Computed values

According to SevenNet-l3i5 (machine-learned potential), Hf$_3$NbO$_8$ (Pmm2) has a softest optical mode frequency at q = 0 (negative if unstable) of 50.62 cm-1.